DFT results

Calculations on a free-standing Hf₀.₅Zr₀.₅O₂ slab (parent phase: non-polar orthorhombic Pbcn, orientation: (111), cation layers: 2) (indexed on a 4.9 × 5.7 × 5.2 Å cell, Hf and Zr in alternate planes, bare) with HSE06 on r2SCAN+rVV10 geometries (remark: not checked against measurements; it may have no barrier to the lower form; only metastable; the k-mesh can miss a band edge) yield an ionization energy of the surface with the higher vacuum level of 7.85 eV, a surface ionization potential on the side where the vacuum level lies lower of 7.61 eV, a higher-vacuum-level-side electron affinity of 2.53 eV and an electron affinity of the surface with the lower vacuum level of 2.30 eV.

Calculations on an unsupported (111) nanosheet comprising 5 cationic layers of orthorhombic Pca21-HfO₂ (polar axis c, with 1 × (3 O replaced by 2 N) on each face per 45 Å² cell) with one-shot HSE06 on r2SCAN+rVV10 orbitals and geometries (remark: this method missed its lab check; the k-mesh can miss a band edge) yield an ionisation potential from the bulk valence band maximum at the positively polarised face of 6.62 eV.